Relaxed structures from a DFT study of gaseous Y(NH2)(NEtMe)2; name: amidobis(ethylmethylamido)yttrium

They can include metastable forms and fragments. An ion may have rearranged or come apart. Learned potentials proposed many of the starting structures.

The neutral form of Y(NH2)(NEtMe)2 (6 C, 18 H, 3 N and 1 Y atoms, singlet), relaxed in ωB97X-D3(BJ):
28
pbc="F F F"
Y -0.075 -0.369 0.306
N -0.407 -2.012 1.682
H -1.266 -2.234 2.171
H 0.267 -2.713 1.968
C 2.875 -1.817 0.6
C 2.985 -0.903 -0.615
N 1.738 -0.216 -0.868
C 1.822 0.632 -2.04
H 2.593 -1.249 1.505
H 3.829 -2.321 0.82
H 2.116 -2.601 0.436
H 3.811 -0.177 -0.452
H 3.291 -1.51 -1.495
H 2.097 0.062 -2.952
H 0.85 1.115 -2.249
H 2.572 1.443 -1.931
C -3.276 -0.175 1.081
C -2.935 1.151 0.409
N -1.538 1.205 0.035
C -1.196 2.475 -0.572
H -4.343 -0.237 1.342
H -3.055 -1.03 0.415
H -2.697 -0.306 2.011
H -3.589 1.289 -0.479
H -3.194 1.981 1.101
H -1.748 2.663 -1.517
H -1.409 3.332 0.1
H -0.118 2.52 -0.812

The cation of Y(NH2)(NEtMe)2 (6 C, 18 H, 3 N and 1 Y atoms, charge +1, doublet), relaxed in ωB97X-D3(BJ):
28
pbc="F F F"
Y -0.117 0.381 1
N -0.457 2.239 1.939
H 0.121 3.065 1.82
H -1.187 2.503 2.593
C 2.202 -0.857 1.753
C 2.637 -0.29 0.392
N 1.549 0.429 -0.256
C 1.944 1.089 -1.485
H 1.918 -0.062 2.476
H 3.024 -1.395 2.245
H 1.392 -1.615 1.67
H 3.506 0.375 0.564
H 3.001 -1.127 -0.236
H 2.286 0.366 -2.25
H 1.092 1.645 -1.91
H 2.764 1.812 -1.321
C -1.277 -2.196 -0.084
C -2.225 -1.277 -0.846
N -1.972 0.102 -0.505
C -2.771 1.083 -1.184
H -1.466 -3.255 -0.31
H -0.225 -1.999 -0.362
H -1.417 -2.098 1.012
H -2.109 -1.406 -1.94
H -3.284 -1.514 -0.626
H -2.469 1.119 -2.249
H -3.841 0.81 -1.164
H -2.622 2.075 -0.738

The anion of Y(NH2)(NEtMe)2 (6 C, 18 H, 3 N and 1 Y atoms, charge -1, doublet), relaxed in ωB97X-D3(BJ):
28
pbc="F F F"
Y -0.976 -1.196 0.535
N -0.528 -1.646 2.641
H -0.878 -1.202 3.482
H 0.064 -2.412 2.947
C 2.167 0.046 0.688
C 2.124 -0.868 -0.536
N 0.839 -1.496 -0.69
C 0.77 -2.276 -1.898
H 1.414 0.848 0.602
H 3.159 0.515 0.803
H 1.937 -0.518 1.606
H 2.383 -0.264 -1.441
H 2.943 -1.624 -0.454
H 1.511 -3.108 -1.925
H -0.229 -2.739 -2.009
H 0.948 -1.667 -2.817
C -0.783 1.456 -1.833
C -1.311 1.981 -0.5
N -1.555 0.919 0.438
C -2.169 1.405 1.648
H -0.585 2.28 -2.539
H 0.148 0.883 -1.689
H -1.518 0.775 -2.295
H -0.584 2.726 -0.092
H -2.243 2.565 -0.691
H -1.535 2.143 2.195
H -3.151 1.9 1.469
H -2.361 0.574 2.354

The neutral form of Y(NH2)(NEtMe) (3 C, 10 H, 2 N and 1 Y atoms, doublet), relaxed in ωB97X-D3(BJ):
16
pbc="F F F"
Y 1.363 1.333 0.759
N -0.081 2.851 1.118
H -1.077 2.826 0.933
H 0.115 3.765 1.518
C -1.661 -0.034 -0.311
C -0.539 -1.046 -0.509
N 0.733 -0.51 -0.074
C 1.826 -1.446 -0.248
H -1.759 0.243 0.752
H -2.629 -0.44 -0.642
H -1.468 0.886 -0.889
H -0.493 -1.338 -1.579
H -0.781 -1.976 0.047
H 1.69 -2.378 0.337
H 1.978 -1.737 -1.307
H 2.784 -0.999 0.095

The cation of Y(NH2)(NEtMe) (3 C, 10 H, 2 N and 1 Y atoms, charge +1, singlet), relaxed in ωB97X-D3(BJ):
16
pbc="F F F"
Y -0.812 1.289 -0.634
N 0.089 2.444 -2.109
H -0.234 3.247 -2.639
H 1.031 2.255 -2.441
C -1.735 -0.529 1.261
C -0.309 -1.043 1.018
N 0.395 -0.225 0.032
C 1.751 -0.677 -0.241
H -1.759 0.494 1.698
H -2.265 -1.152 1.994
H -2.373 -0.574 0.35
H -0.37 -2.094 0.681
H 0.231 -1.046 1.982
H 2.372 -0.657 0.672
H 1.759 -1.708 -0.636
H 2.228 -0.024 -0.988

The anion of Y(NH2)(NEtMe) (3 C, 10 H, 2 N and 1 Y atoms, charge -1, singlet), relaxed in ωB97X-D3(BJ):
16
pbc="F F F"
Y 1.386 1.402 0.8
N -0.156 2.885 1.122
H -1.154 2.896 0.947
H 0.081 3.788 1.529
C -1.63 -0.02 -0.303
C -0.502 -1.029 -0.497
N 0.776 -0.517 -0.067
C 1.818 -1.501 -0.272
H -1.729 0.259 0.76
H -2.596 -0.433 -0.64
H -1.434 0.903 -0.874
H -0.471 -1.326 -1.572
H -0.761 -1.965 0.054
H 1.641 -2.44 0.3
H 1.932 -1.79 -1.342
H 2.801 -1.111 0.056
